{"compound": "tetragonal MoO3", "space_group": "I-42d", "system": "(101) surface plane, on: anion", "method": "r2SCAN+U", "adsorption energy of atomic hydrogen on a surface anion [eV]": -1.31}